- sphalerite (zinc(II) sulfide), neutral interstitial Zn (Zn_i), 32 atoms per supercell: DFT (LDA) calculated widest gap near the Fermi level 1.534 eV, calculated gap between filled and empty levels 0.660 eV [observed: undoped ZnS (sphalerite, F-43m): band gap = 3.6 eV]
- tetragonal perovskite barium titanium oxide: r²SCANh calculated widest gap near the Fermi level 3.028 eV, calculated gap between filled and empty levels 3.028 eV [observed: band gap = 3.26 eV (tetragonal, 298 K)]